Relaxed structures from a DFT study of these cases:
- an N vacancy with added 2 F near the interface of Si3N4 on the polar faces of GaN
- an N vacancy near the interface of Si3N4 on the polar faces of GaN

They can include metastable forms and reference structures, such as a clean host or a free molecule. Learned potentials proposed many of the starting structures, and made any amorphous part.

A periodic cell (F2Ga75H21N145Si50, charge +1), relaxed in r2SCAN:
293
Lattice="11.4786 0 0 -0.4415 11.4701 0 -0.2932 -0.2245 23.9293" pbc="T T T"
H 7.245 10.292 0.025
N 10.159 1.231 0.444
N 0.031 6.631 0.548
N 9.183 4.405 0.689
N 1.683 0.432 0.843
N 6.991 1.965 0.795
N 3.837 2.714 0.839
N 0.761 3.566 0.838
N 6.13 4.982 0.766
N 2.165 8.857 0.833
N 10.536 9.634 0.786
N 4.301 11.091 0.781
N 3.054 5.778 0.866
N 8.303 7.356 0.933
N 5.264 8.081 0.895
N 7.416 10.402 1.014
Ga 8.737 2.497 1.244
Ga 9.231 10.972 1.314
Ga 6.527 0.273 1.442
Ga 0.4 1.68 1.357
Ga 5.689 3.171 1.401
Ga 10.951 4.876 1.417
Ga 4.749 6.264 1.408
Ga 1.782 7.031 1.366
Ga 10.133 7.84 1.35
Ga 0.838 10.183 1.384
Ga 3.37 0.901 1.451
Ga 2.581 4.087 1.462
Ga 7.844 5.561 1.46
Ga 3.914 9.339 1.49
Ga 6.997 8.614 1.564
N 0.352 1.743 3.338
N 8.794 2.5 3.264
N 10.967 4.835 3.339
N 10.101 7.847 3.318
N 9.218 10.937 3.299
N 6.53 0.196 3.398
N 3.469 0.947 3.403
N 5.649 3.258 3.363
N 2.566 4.005 3.408
N 7.872 5.549 3.385
N 4.809 6.32 3.381
N 1.688 7.091 3.356
N 3.905 9.364 3.411
N 0.81 10.123 3.363
N 6.999 8.613 3.472
Ga 7.009 1.996 3.948
Ga 1.677 0.451 3.981
Ga 10.089 1.236 3.988
Ga 3.895 2.734 4.019
Ga 0.8 3.511 3.993
Ga 9.213 4.261 3.966
Ga 6.09 5.027 4.004
Ga 3.02 5.809 3.979
Ga -0.055 6.603 4.015
Ga 8.348 7.335 4.017
Ga 2.117 8.864 4.018
Ga 10.527 9.648 3.974
Ga 7.454 10.432 4.001
Ga 4.34 11.158 4.048
Ga 5.221 8.083 4.053
N 7.002 1.989 5.924
N 9.221 4.263 5.918
N 6.096 5.027 5.947
N 10.524 9.646 5.944
N 1.68 0.459 5.958
N 10.09 1.22 5.958
N 3.891 2.743 5.971
N 0.803 3.515 5.955
N 3.017 5.81 5.952
N -0.071 6.585 5.971
N 8.335 7.342 5.977
N 5.217 8.097 5.994
N 2.124 8.879 5.972
N 7.452 10.421 5.96
N 4.339 11.16 5.995
Ga 7.871 5.52 6.51
Ga 6.552 0.214 6.589
Ga 3.44 0.966 6.608
Ga 0.376 1.735 6.617
Ga 8.757 2.486 6.575
Ga 5.661 3.238 6.577
Ga 2.571 4.026 6.592
Ga 10.975 4.79 6.587
Ga 4.78 6.299 6.598
Ga 1.711 7.091 6.592
Ga 10.106 7.881 6.594
Ga 6.986 8.641 6.556
Ga 3.886 9.377 6.607
Ga 0.806 10.156 6.618
Ga 9.215 10.912 6.612
N 7.863 5.517 8.442
N 8.75 2.492 8.535
N 5.649 3.225 8.53
N 1.708 7.1 8.542
N 6.985 8.644 8.526
N 6.541 0.198 8.555
N 3.44 0.967 8.564
N 0.385 1.739 8.595
N 2.567 4.027 8.556
N 10.981 4.804 8.553
N 4.789 6.29 8.558
N 10.085 7.907 8.586
N 3.887 9.364 8.551
N 0.811 10.155 8.596
N 9.216 10.91 8.585
Ga 8.295 7.323 8.919
Ga 9.196 4.293 9.106
Ga -0.058 6.611 9.141
Ga 5.218 8.088 9.142
Ga 10.086 1.237 9.188
Ga 6.98 1.982 9.18
Ga 3.879 2.748 9.204
Ga 0.826 3.525 9.239
Ga 6.107 4.993 9.157
Ga 3.006 5.804 9.191
Ga 2.131 8.873 9.224
Ga 7.442 10.421 9.188
Ga 4.312 11.15 9.171
Ga 1.706 0.458 9.275
Ga 10.552 9.704 9.311
F 7.397 6.791 10.622
N 9.17 4.359 11.042
N 10.066 1.269 11.128
N 6.006 4.855 11.125
N 2.997 5.808 11.141
N -0.052 6.675 11.07
N 5.212 8.075 11.086
F 8.776 8.321 11.098
N 4.27 11.114 11.113
N 6.98 1.976 11.155
N 3.836 2.747 11.159
N 0.799 3.567 11.238
N 2.143 8.856 11.188
N 7.414 10.472 11.161
N 1.739 0.495 11.254
N 10.691 9.905 11.37
Ga 6.457 0.197 11.723
Ga 8.77 2.554 11.691
Ga 10.937 4.906 11.657
Ga 4.782 6.247 11.704
Ga 6.894 8.731 11.733
Ga 0.35 1.744 11.849
Ga 5.582 3.135 11.796
Ga 7.702 5.331 11.805
Ga 1.716 7.062 11.825
Ga 3.915 9.312 11.76
Ga 3.486 0.984 11.868
Ga 2.581 4.062 11.926
Ga 10.456 8.101 11.887
Ga 9.143 11.04 11.889
Ga 1.026 10.213 12.038
H 3.771 1.117 13.448
H 0.207 1.532 13.383
N 8.948 2.965 13.543
N 7.005 8.248 13.541
N 6.106 -0.009 13.555
N 10.822 5.205 13.593
N 8.135 5.79 13.58
N 5.038 6.085 13.594
N 1.42 7.145 13.745
N 10.047 7.828 13.674
N 4.08 8.68 13.745
N 2.947 4.281 13.799
N 9.036 0.004 13.933
N 5.562 3.109 13.871
H 0.012 4.527 13.998
N 1.61 9.839 13.969
H 6.54 3.35 14.074
Si 9.191 4.576 14.084
Si 8.431 7.433 14.128
H 4.296 9.612 14.136
Si 5.504 7.594 14.19
Si -0.176 6.82 14.309
Si 4.554 4.638 14.359
H 0.454 2.653 14.463
Si 2.409 8.35 14.493
H 9.337 10.982 14.488
Si 5.587 1.317 14.59
Si 6.969 11.187 14.625
Si 8.838 1.726 14.714
N 0.554 3.401 15.154
N 7.259 1.38 15.276
Si 2.179 3.901 15.275
Si 0.908 10.603 15.262
N 1.522 0.81 15.507
N 9.212 4.338 15.746
N 10.679 10.639 15.674
N 3.374 2.733 15.846
N 8.478 7.847 15.838
N 4.657 0.448 15.91
N 10.1 1.838 15.906
N 5.709 7.646 15.894
N 6.603 10.166 15.917
N -0.373 6.775 16.035
N 4.715 4.827 16.084
Si 10.62 3.458 16.182
N 2.818 8.036 16.171
Si -0.102 0.801 16.286
Si 3.021 1.174 16.287
H 9.049 5.118 16.371
N 1.959 5.251 16.401
Si 7.052 8.582 16.443
Si 9.81 7.577 16.903
Si 4.39 7.919 16.902
N 1.298 10.021 16.897
Si 5.28 10.855 16.924
Si 4.545 3.335 16.985
H 6.435 2.059 17.07
Si 3.456 5.388 17.206
Si 0.512 5.737 17.176
Si -0.357 10.191 17.3
N 4.261 9.566 17.529
N 11.077 4.201 17.622
Si 2.521 9.16 17.61
N 5.702 2.354 17.72
H 6.816 6.036 17.838
N 2.593 1.349 17.93
N 10.306 8.909 17.937
N -0.143 0.31 18.002
N 9.399 6.427 18.088
N 4.08 6.691 18.1
N 6.86 0.112 18.17
N 3.502 3.996 18.197
N 7.097 8.759 18.151
H 2.056 0.606 18.35
N 0.611 6.741 18.599
H 8.735 2.132 18.676
Si 7.929 5.981 18.8
Si 2.676 2.727 18.941
Si 7.379 10.354 18.883
N 9.647 2.196 19.121
Si 10.064 3.876 19.064
Si 5.917 1.267 19.155
N 8.36 4.417 19.339
N 2.116 8.843 19.338
Si 10.367 0.677 19.424
Si 10.569 6.504 19.379
N 8.985 10.664 19.503
Si 10.114 9.288 19.646
Si 6.508 8.118 19.723
Si 4.286 6.269 19.83
N 4.981 -0.074 19.95
N 1.303 3.023 19.968
Si 1.612 7.263 19.953
N 3.822 2.292 20.118
N 10.932 4.97 20.081
N 5.434 4.893 20.168
N 7.503 6.853 20.25
N 2.574 5.855 20.274
N 9.902 7.764 20.32
N 4.9 7.917 20.273
N 6.646 9.747 20.317
N 6.407 2.465 20.372
Si 7.12 4.029 20.442
N 2.146 0.315 20.507
Si 1.13 4.648 20.62
N -0.022 9.883 20.593
Si 1.723 10.06 20.585
Si 3.78 0.733 20.797
Si 4.902 3.36 20.759
Si 4.785 9.729 20.806
N 10.993 0.929 21.137
Si 1.133 1.592 21.057
H -0.384 10.694 21.112
Si 8.698 7.367 21.476
H 0.168 8.229 21.526
N 0.709 7.365 21.568
N 3.142 9.872 21.677
Si 7.264 10.091 21.919
N 8.366 0.282 22.144
N 7.366 4.298 22.178
N 0.778 4.827 22.327
N 8.209 8.742 22.324
N 4.519 3.633 22.416
N 9.55 6.023 22.367
N 5.533 10.142 22.406
H 7.563 0.824 22.485
N 4.081 0.935 22.473
Si 9.805 1.255 22.5
N 1.677 2.296 22.54
N 10.122 3.03 22.521
H 5.496 6.119 22.565
Si -0.16 6.235 22.655
Si 8.971 4.393 22.84
Si 5.788 4.722 22.944
Si 3.429 2.402 23.047
Si 0.382 3.348 23.045
Si 4.054 10.824 22.96
H 1.928 8.63 23.74
H 10.17 9.392 23.694
H 5.014 7.914 23.805
H 7.955 7.287 23.851

A periodic cell (F2Ga75H21N145Si50, net moment 1 μB), relaxed in r2SCAN:
293
Lattice="11.4786 0 0 -0.4415 11.4701 0 -0.2932 -0.2245 23.9293" pbc="T T T"
H 7.244 10.296 0.018
N 10.165 1.231 0.436
N 0.036 6.63 0.538
N 9.185 4.403 0.682
N 1.692 0.433 0.828
N 6.996 1.966 0.783
N 3.842 2.715 0.834
N 0.765 3.566 0.832
N 6.136 4.98 0.759
N 2.174 8.858 0.815
N 10.543 9.635 0.77
N 4.306 11.093 0.777
N 3.064 5.777 0.85
N 8.307 7.356 0.923
N 5.27 8.08 0.884
N 7.42 10.404 1.006
Ga 8.74 2.498 1.243
Ga 0.408 1.678 1.349
Ga 1.791 7.031 1.348
Ga 10.139 7.84 1.339
Ga 9.237 10.973 1.303
Ga 6.533 0.276 1.438
Ga 3.377 0.902 1.447
Ga 5.696 3.17 1.399
Ga 10.953 4.875 1.41
Ga 4.757 6.263 1.402
Ga 0.847 10.183 1.369
Ga 2.588 4.088 1.455
Ga 7.849 5.561 1.454
Ga 3.922 9.339 1.481
Ga 7.002 8.615 1.554
N 0.364 1.744 3.324
N 8.8 2.506 3.257
N 10.974 4.833 3.329
N 1.703 7.094 3.334
N 10.111 7.849 3.304
N 0.823 10.125 3.344
N 9.227 10.942 3.282
N 6.539 0.202 3.391
N 3.482 0.95 3.395
N 5.662 3.262 3.359
N 2.578 4.007 3.397
N 7.88 5.552 3.377
N 4.822 6.321 3.374
N 3.917 9.368 3.4
N 7.007 8.616 3.46
Ga 1.689 0.454 3.971
Ga 10.099 1.242 3.974
Ga 7.02 1.999 3.952
Ga 3.908 2.736 4.014
Ga 0.811 3.511 3.984
Ga 9.219 4.266 3.966
Ga 6.104 5.031 4.007
Ga 3.031 5.812 3.969
Ga -0.039 6.603 3.993
Ga 8.356 7.338 4.006
Ga 5.231 8.087 4.047
Ga 2.13 8.865 4.005
Ga 10.539 9.653 3.955
Ga 7.464 10.436 3.99
Ga 4.352 11.161 4.046
N 1.7 0.465 5.942
N 10.104 1.231 5.938
N 7.018 1.991 5.927
N 0.821 3.516 5.941
N 9.225 4.272 5.921
N 3.033 5.815 5.937
N -0.047 6.582 5.941
N 10.539 9.655 5.919
N 7.463 10.425 5.945
N 3.913 2.747 5.965
N 6.116 5.035 5.954
N 8.344 7.346 5.965
N 5.231 8.104 5.987
N 2.142 8.88 5.954
N 4.355 11.164 5.993
Ga 7.888 5.534 6.528
Ga 10.13 7.879 6.547
Ga 6.999 8.649 6.548
Ga 6.569 0.215 6.596
Ga 3.456 0.971 6.607
Ga 0.391 1.735 6.606
Ga 8.776 2.49 6.578
Ga 5.681 3.242 6.582
Ga 2.591 4.031 6.579
Ga 10.99 4.792 6.568
Ga 4.79 6.308 6.59
Ga 1.726 7.095 6.582
Ga 3.897 9.381 6.608
Ga 0.826 10.161 6.597
Ga 9.226 10.924 6.588
N 8.775 2.498 8.538
N 5.679 3.242 8.54
N 2.6 4.036 8.536
N 10.996 4.8 8.523
N 7.885 5.553 8.499
N 4.801 6.306 8.546
N 1.727 7.104 8.531
N 10.118 7.887 8.518
N 7.005 8.647 8.533
N 9.228 10.924 8.544
N 6.568 0.197 8.567
N 3.464 0.975 8.564
N 0.406 1.74 8.577
N 3.897 9.368 8.555
N 0.832 10.16 8.561
Ga 8.34 7.352 8.887
Ga 9.226 4.292 9.118
Ga 6.122 5.02 9.14
Ga -0.035 6.596 9.117
Ga 5.233 8.099 9.139
Ga 10.115 1.232 9.198
Ga 7.009 1.985 9.186
Ga 3.904 2.758 9.202
Ga 0.853 3.531 9.203
Ga 3.022 5.812 9.19
Ga 2.131 8.881 9.234
Ga 10.555 9.677 9.215
Ga 7.482 10.424 9.204
Ga 4.334 11.153 9.173
Ga 1.722 0.453 9.266
N -0.035 6.623 11.046
F 8.325 7.343 11.023
N 10.117 1.257 11.142
N 9.212 4.345 11.054
N 6.127 4.989 11.098
N 3.027 5.821 11.141
N 5.25 8.072 11.085
N 4.309 11.107 11.115
N 1.752 0.465 11.24
N 7.015 1.98 11.161
N 3.899 2.772 11.164
N 0.857 3.584 11.166
N 2.121 8.869 11.2
N 10.552 9.694 11.156
N 7.508 10.427 11.187
Ga 6.508 0.186 11.73
Ga 8.81 2.533 11.714
Ga 10.987 4.863 11.655
Ga 4.8 6.269 11.716
Ga 3.51 0.978 11.841
Ga 0.409 1.766 11.833
Ga 5.656 3.202 11.784
Ga 7.816 5.42 11.8
Ga 1.715 7.07 11.824
Ga 10.34 7.969 11.786
Ga 6.863 8.771 11.798
Ga 3.896 9.314 11.767
Ga 2.602 4.069 11.918
Ga 9.29 11.012 11.958
Ga 0.88 10.199 12.076
F -0.532 11.125 13.166
H 0.408 1.952 13.348
N 6.086 -0.031 13.548
H 3.861 1.157 13.455
N 8.931 2.953 13.567
N 10.818 5.186 13.593
N 8.123 5.779 13.626
N 5.028 6.078 13.603
N 10.023 7.808 13.618
N 6.993 8.237 13.579
N 1.419 7.118 13.748
N 5.557 3.136 13.848
N 2.93 4.273 13.803
N 4.08 8.658 13.758
N 8.964 0.018 13.998
H 0.006 4.519 14.021
N 1.618 9.794 14.005
H 6.525 3.358 14.103
Si 9.184 4.56 14.104
Si 8.426 7.425 14.149
H 4.285 9.593 14.146
Si 5.492 7.578 14.215
Si -0.185 6.813 14.289
Si 4.54 4.628 14.355
Si 5.503 1.303 14.548
H 0.433 2.69 14.471
Si 2.402 8.331 14.511
H 9.277 10.99 14.515
Si 8.787 1.718 14.745
Si 6.92 11.205 14.657
N 0.537 3.408 15.204
Si 0.847 10.582 15.24
N 7.181 1.399 15.284
Si 2.164 3.895 15.283
N 1.473 0.793 15.506
N 10.641 10.605 15.744
N 3.354 2.708 15.841
N 9.202 4.335 15.768
N 8.483 7.868 15.847
N 4.612 0.417 15.906
N 10.063 1.831 15.936
N 5.707 7.628 15.917
N 6.561 10.159 15.929
N -0.384 6.782 16.026
N 4.701 4.805 16.083
Si 10.602 3.446 16.208
N 2.815 8.016 16.191
Si -0.142 0.778 16.295
Si 2.977 1.148 16.281
H 9.049 5.126 16.379
N 1.955 5.248 16.412
Si 7.043 8.586 16.448
Si 9.814 7.592 16.913
Si 4.385 7.907 16.922
N 1.299 10.03 16.907
Si 5.247 10.847 16.927
H 6.396 2.024 17.043
Si 4.524 3.31 16.977
Si 3.454 5.376 17.211
Si 0.502 5.736 17.172
Si -0.342 10.193 17.344
N 11.063 4.205 17.639
Si 2.511 9.156 17.609
N 4.253 9.551 17.552
N 5.682 2.33 17.712
H 6.812 6.034 17.839
N 2.573 1.341 17.932
N -0.143 0.317 18.033
N 10.321 8.902 17.971
N 9.395 6.434 18.091
N 4.085 6.671 18.111
N 6.851 0.102 18.171
N 3.493 3.979 18.196
N 7.098 8.754 18.157
H 2.018 0.607 18.346
N 0.606 6.733 18.6
H 8.726 2.135 18.694
Si 7.926 5.983 18.799
Si 2.661 2.717 18.938
Si 7.373 10.35 18.885
Si 5.913 1.259 19.147
N 9.635 2.197 19.145
Si 10.058 3.876 19.076
N 8.353 4.418 19.339
N 2.107 8.836 19.345
Si 10.359 0.676 19.438
Si 10.565 6.505 19.381
N 8.976 10.661 19.518
Si 6.503 8.114 19.726
Si 10.108 9.286 19.667
Si 4.282 6.262 19.835
N 4.974 -0.076 19.95
N 1.288 3.018 19.967
Si 1.608 7.256 19.952
N 3.803 2.291 20.125
N 10.923 4.973 20.092
N 5.43 4.888 20.169
N 2.569 5.847 20.276
N 7.497 6.849 20.253
N 9.898 7.758 20.333
N 4.896 7.912 20.279
N 6.637 9.744 20.319
N 6.397 2.462 20.362
Si 7.112 4.026 20.437
N 2.14 0.307 20.513
Si 1.124 4.644 20.618
N -0.028 9.877 20.618
Si 1.718 10.052 20.592
Si 3.773 0.73 20.796
Si 4.893 3.354 20.753
Si 4.78 9.727 20.806
N 10.99 0.924 21.146
Si 1.129 1.587 21.058
H -0.383 10.694 21.132
Si 8.691 7.36 21.48
H 0.172 8.226 21.529
N 0.709 7.359 21.567
N 3.139 9.867 21.682
Si 7.259 10.089 21.918
N 8.362 0.279 22.148
N 7.364 4.29 22.172
N 0.777 4.823 22.326
N 8.2 8.738 22.324
N 4.519 3.63 22.411
N 9.545 6.019 22.369
N 5.53 10.141 22.405
H 7.563 0.816 22.508
N 4.08 0.933 22.471
Si 9.804 1.252 22.503
N 1.677 2.295 22.537
N 10.122 3.029 22.517
H 5.498 6.114 22.558
Si -0.162 6.231 22.65
Si 8.97 4.388 22.836
Si 5.789 4.716 22.939
Si 3.429 2.4 23.043
Si 0.382 3.346 23.042
Si 4.052 10.823 22.959
H 1.943 8.633 23.722
H 10.178 9.393 23.678
H 7.956 7.288 23.842
H 5.019 7.913 23.793

A periodic cell (F2Ga75H21N145Si50, net moment 1 μB), relaxed in r2SCAN:
293
Lattice="11.4786 0 0 -0.4415 11.4701 0 -0.2932 -0.2245 23.9293" pbc="T T T"
H 7.245 10.289 0.019
N 10.161 1.228 0.433
N 0.033 6.631 0.54
N 9.182 4.404 0.681
N 1.683 0.431 0.831
N 6.99 1.963 0.781
N 3.835 2.714 0.834
N 0.761 3.565 0.833
N 6.131 4.98 0.761
N 2.165 8.857 0.826
N 10.538 9.633 0.777
N 4.3 11.09 0.777
N 3.055 5.777 0.853
N 8.302 7.356 0.925
N 5.264 8.079 0.888
N 7.416 10.401 1.007
Ga 8.735 2.495 1.243
Ga 10.134 7.839 1.348
Ga 9.232 10.971 1.312
Ga 6.529 0.273 1.441
Ga 0.401 1.677 1.355
Ga 5.69 3.167 1.4
Ga 10.95 4.876 1.415
Ga 4.748 6.263 1.406
Ga 1.784 7.03 1.363
Ga 0.839 10.182 1.382
Ga 3.368 0.9 1.45
Ga 2.581 4.088 1.461
Ga 7.845 5.561 1.458
Ga 3.914 9.337 1.487
Ga 6.996 8.613 1.561
N 0.353 1.742 3.331
N 8.793 2.5 3.257
N 10.968 4.834 3.333
N 1.69 7.091 3.349
N 10.102 7.847 3.312
N 9.219 10.937 3.292
N 6.53 0.197 3.393
N 3.469 0.947 3.398
N 5.649 3.256 3.357
N 2.567 4.005 3.403
N 7.871 5.549 3.379
N 4.808 6.319 3.376
N 3.905 9.364 3.406
N 0.811 10.123 3.357
N 6.998 8.613 3.466
Ga 1.677 0.451 3.983
Ga 10.089 1.236 3.985
Ga 7.01 1.996 3.95
Ga 3.895 2.734 4.019
Ga 0.8 3.51 3.994
Ga 9.213 4.26 3.965
Ga 6.091 5.027 4.002
Ga 3.02 5.809 3.982
Ga -0.054 6.602 4.012
Ga 8.349 7.336 4.016
Ga 2.118 8.864 4.018
Ga 10.528 9.648 3.974
Ga 7.456 10.432 4
Ga 4.341 11.158 4.048
Ga 5.221 8.083 4.052
N 7.003 1.989 5.923
N 9.223 4.261 5.914
N 6.095 5.026 5.943
N 10.527 9.646 5.942
N 1.682 0.459 5.956
N 10.092 1.22 5.954
N 3.892 2.743 5.97
N 0.805 3.514 5.953
N 3.019 5.809 5.951
N -0.068 6.585 5.966
N 8.336 7.341 5.972
N 5.218 8.097 5.991
N 2.126 8.879 5.969
N 7.454 10.421 5.957
N 4.34 11.161 5.993
Ga 7.873 5.518 6.507
Ga 6.554 0.214 6.591
Ga 3.441 0.966 6.611
Ga 0.377 1.735 6.619
Ga 8.76 2.486 6.576
Ga 5.662 3.238 6.579
Ga 2.572 4.026 6.595
Ga 10.976 4.791 6.588
Ga 4.782 6.3 6.599
Ga 1.711 7.091 6.594
Ga 10.108 7.88 6.594
Ga 6.987 8.641 6.554
Ga 3.887 9.377 6.609
Ga 0.808 10.157 6.621
Ga 9.217 10.912 6.612
N 7.862 5.512 8.438
N 8.752 2.493 8.536
N 5.649 3.226 8.533
N 1.71 7.101 8.544
N 6.986 8.645 8.524
N 6.542 0.199 8.557
N 3.442 0.969 8.568
N 0.387 1.74 8.599
N 2.569 4.028 8.56
N 10.983 4.806 8.554
N 4.79 6.294 8.559
N 10.085 7.907 8.587
N 3.888 9.365 8.555
N 0.817 10.16 8.599
N 9.218 10.913 8.585
Ga 8.295 7.319 8.909
Ga 9.198 4.293 9.106
Ga -0.058 6.614 9.145
Ga 5.221 8.091 9.145
Ga 10.088 1.238 9.191
Ga 6.982 1.982 9.181
Ga 3.881 2.75 9.207
Ga 0.826 3.526 9.242
Ga 6.108 4.995 9.156
Ga 3.007 5.807 9.193
Ga 2.131 8.874 9.227
Ga 7.446 10.421 9.187
Ga 4.315 11.152 9.171
Ga 1.709 0.461 9.282
Ga 10.556 9.704 9.312
F 7.4 6.796 10.609
N 9.174 4.362 11.046
N 10.069 1.272 11.133
N 6.011 4.862 11.126
N 3.001 5.809 11.146
N -0.047 6.675 11.076
N 5.217 8.077 11.093
N 4.272 11.116 11.118
N 6.983 1.978 11.16
N 3.842 2.751 11.168
N 0.803 3.568 11.244
F 8.771 8.312 11.155
N 2.148 8.857 11.195
N 7.418 10.473 11.162
N 1.749 0.502 11.276
N 10.697 9.908 11.374
Ga 6.464 0.197 11.72
Ga 8.772 2.556 11.694
Ga 10.94 4.908 11.656
Ga 4.785 6.25 11.704
Ga 6.896 8.738 11.742
Ga 5.591 3.144 11.798
Ga 7.708 5.34 11.8
Ga 1.719 7.063 11.828
Ga 3.918 9.314 11.763
Ga 3.501 0.989 11.867
Ga 0.35 1.748 11.855
Ga 2.582 4.064 11.927
Ga 10.468 8.107 11.895
Ga 9.149 11.039 11.892
Ga 1.03 10.214 12.043
H 0.196 1.554 13.392
H 3.871 1.155 13.474
N 6.101 -0.03 13.551
N 8.943 2.968 13.55
N 10.822 5.206 13.598
N 8.137 5.796 13.582
N 5.036 6.086 13.599
N 7.004 8.249 13.553
N 10.054 7.83 13.684
N 2.945 4.279 13.805
N 1.424 7.143 13.754
N 4.082 8.676 13.757
N 5.56 3.12 13.869
N 9.021 0.014 13.953
H 0.012 4.527 13.998
N 1.619 9.838 13.984
H 6.537 3.349 14.085
Si 9.189 4.579 14.085
Si 8.435 7.436 14.129
H 4.298 9.611 14.14
Si 5.504 7.593 14.195
Si -0.174 6.819 14.313
Si 4.554 4.637 14.357
H 0.445 2.656 14.459
Si 2.412 8.349 14.501
H 9.323 10.989 14.497
Si 5.535 1.303 14.555
Si 6.955 11.196 14.632
Si 8.817 1.729 14.72
N 0.551 3.396 15.161
N 7.228 1.386 15.267
Si 2.177 3.897 15.276
Si 0.908 10.601 15.268
N 1.515 0.809 15.509
N 9.209 4.343 15.749
N 10.678 10.636 15.68
N 3.37 2.726 15.849
N 8.479 7.85 15.842
N 4.641 0.432 15.912
N 10.086 1.839 15.914
N 5.71 7.642 15.901
N 6.594 10.166 15.921
N -0.372 6.774 16.041
N 4.713 4.822 16.085
Si 10.614 3.457 16.183
N 2.816 8.032 16.182
Si -0.111 0.801 16.283
Si 3.015 1.167 16.29
H 9.054 5.126 16.371
N 1.958 5.246 16.407
Si 7.051 8.584 16.443
Si 9.811 7.579 16.904
Si 4.391 7.916 16.908
N 1.3 10.026 16.907
Si 5.273 10.853 16.923
Si 4.543 3.329 16.981
H 6.417 2.04 17.051
Si 3.457 5.384 17.206
Si 0.51 5.735 17.178
Si -0.357 10.194 17.305
N 4.262 9.561 17.539
N 11.073 4.2 17.623
Si 2.521 9.158 17.613
N 5.698 2.344 17.714
H 6.816 6.036 17.836
N 2.587 1.348 17.933
N 10.309 8.91 17.941
N -0.147 0.313 18.002
N 9.399 6.429 18.09
N 4.081 6.685 18.103
N 6.86 0.11 18.169
N 3.503 3.991 18.197
N 7.099 8.757 18.152
H 2.047 0.607 18.352
N 0.611 6.738 18.602
H 8.737 2.131 18.662
Si 7.928 5.982 18.798
Si 2.674 2.726 18.94
Si 7.378 10.352 18.881
Si 5.918 1.265 19.15
N 9.641 2.196 19.123
Si 10.061 3.875 19.063
N 8.357 4.417 19.336
N 2.114 8.839 19.341
Si 10.364 0.678 19.424
Si 10.569 6.503 19.381
N 8.984 10.663 19.503
Si 10.114 9.289 19.648
Si 6.507 8.117 19.723
Si 4.286 6.266 19.831
N 4.979 -0.073 19.946
N 1.298 3.022 19.963
Si 1.612 7.26 19.954
N 3.815 2.293 20.12
N 10.929 4.968 20.081
N 5.434 4.891 20.164
N 7.502 6.852 20.249
N 2.574 5.852 20.274
N 9.901 7.764 20.32
N 4.9 7.915 20.274
N 6.643 9.747 20.315
N 6.404 2.464 20.365
Si 7.118 4.028 20.439
N 2.145 0.313 20.506
Si 1.127 4.645 20.618
N -0.023 9.882 20.596
Si 1.722 10.058 20.586
Si 3.779 0.733 20.795
Si 4.899 3.359 20.756
Si 4.783 9.731 20.804
N 10.992 0.928 21.132
Si 1.131 1.591 21.054
H -0.383 10.697 21.112
Si 8.697 7.366 21.476
H 0.17 8.228 21.525
N 0.709 7.362 21.565
N 3.141 9.871 21.675
Si 7.261 10.093 21.917
N 8.363 0.283 22.138
N 7.365 4.296 22.172
N 0.776 4.825 22.323
N 8.206 8.744 22.317
N 4.519 3.632 22.411
N 9.549 6.022 22.361
N 5.531 10.144 22.401
H 7.564 0.823 22.494
N 4.08 0.935 22.47
Si 9.805 1.253 22.501
N 1.677 2.297 22.533
N 10.122 3.03 22.513
H 5.497 6.115 22.558
Si -0.16 6.234 22.655
Si 8.971 4.391 22.837
Si 5.788 4.719 22.943
Si 3.428 2.401 23.045
Si 0.38 3.347 23.043
Si 4.052 10.824 22.96
H 1.929 8.629 23.733
H 10.175 9.392 23.685
H 7.953 7.286 23.844
H 5.012 7.912 23.797
